{"compound": "rhombohedral CaGa₂Bi₂O₇", "space_group": "R32", "method": "DFT-r2SCAN", "electron band mass [m_e]": 0.90}
{"compound": "triclinic Mg₅HgS₂Se₂Te₂", "space_group": "P1", "method": "vdW-DF3-opt1", "electron band mass [m_e]": 0.19}
{"compound": "CsKOsO4", "space_group": "I-4", "method": "HISS+SOC", "electron band mass [m_e]": 3.56}
{"compound": "Cd2HgZn2Te5", "space_group": "R3m", "method": "DFT-HSE06", "electron band mass [m_e]": 0.09}
{"compound": "rhombohedral AuSnAs", "space_group": "R3m", "method": "OFR2", "remark": "doubtful", "electron band mass [m_e]": 0.07}
{"compound": "monoclinic CsRbIn₂I₄", "space_group": "C2", "method": "DFT (LDA)", "remark": "doubtful", "electron band mass [m_e]": 0.47}
{"compound": "monoclinic AgAuI₂", "space_group": "C2/m", "method": "DFT-PBEsol", "remark": "doubtful", "electron band mass [m_e]": 0.38}
{"compound": "triclinic ZnScGaSe₂STe", "space_group": "P1", "method": "PBEsol+SOC", "electron band mass [m_e]": 0.79}